Cd2TiGeO6 (P21/c) was studied in r2SCAN, where its rigidity modulus equals 105 GPa and its Young's modulus (Y) equals 271 GPa.

Zr$_5$Pd$_5$Cu$_2$Au$_8$ (P2/c) was studied in r2SCAN, where its rigidity modulus equals 53 GPa and its Young's modulus (Y) equals 144 GPa.

Sm$_2$NiMnO$_6$ (P2$_1$/c) was studied in r2SCAN+U, where its rigidity modulus equals 87 GPa and its Young's modulus (Y) equals 227 GPa.

Within r2SCAN+rVV10, Cs$_3$Ga$_2$BTe$_2$S$_4$ (P-1) is found to have a rigidity modulus of 5 GPa and a Young's modulus (Y) of 14 GPa.

Within r2SCAN, CsTh$_2$Te$_3$ (P6$_3$/mmc) is found to have a rigidity modulus of 15 GPa and a Young's modulus (Y) of 39 GPa.

K$_2$Pt$_3$Ge$_4$ (I4/mmm) was studied in r2SCAN+rVV10, where its rigidity modulus equals 16 GPa and its Young's modulus (Y) equals 45 GPa.

Within r2SCAN+rVV10, ScIrO4 (P21/c) is found to have a rigidity modulus of 72 GPa and a Young's modulus (Y) of 192 GPa.

Within r2SCAN, BaTi8Sn7O24 (R3) is found to have a rigidity modulus of 26 GPa and a Young's modulus (Y) of 62 GPa.